Calculated properties

ordered Sr0.5Ca0.5Si2 [I-4m2] | PBEsol | formation energy -0.43 eV per atom
Ba3Pb2Nb4O15 [P3m1] | r2SCAN | formation energy -2.88 eV per atom
BaMg2AuZn [I4mm] | MS1 (remark: doubtful: it includes the strain energy of another functional's geometry) | formation energy -0.41 eV per atom
Mo2As3 [C2/m] | PET-OMat-S (machine-learned potential) | formation energy -0.27 eV per atom
Sn2Te3 [R-3m] | MS1 (remark: doubtful: it includes the strain energy of another functional's geometry) | formation energy -0.18 eV per atom
Hf3ZrMo2Ge4 [Amm2] | r2SCAN | formation energy -0.69 eV per atom
ScZr2In3 [Cmmm] | optB88-vdW (remark: doubtful: it includes the strain energy of another functional's geometry) | formation energy -0.34 eV per atom
Cs4Co2SeS3F2 [Cm] | r2SCAN | formation energy -1.36 eV per atom
ScAg4 [I4/m] | r²SCAN+SOC (remark: doubtful: it includes the strain energy of another functional's geometry) | formation energy -0.20 eV per atom
LiFeSn2O6 [R3] | SCAN (remark: doubtful: it includes the strain energy of another functional's geometry) | formation energy -1.87 eV per atom
InGaS2 [Cm], sheet, 1 layer | mBEEF (remark: doubtful: it includes the strain energy of another functional's geometry) | formation energy -0.60 eV per atom
Fe5Co2Rh [I4/mmm] | HSE06 (remark: doubtful: it includes the strain energy of another functional's geometry) | formation energy -0.34 eV per atom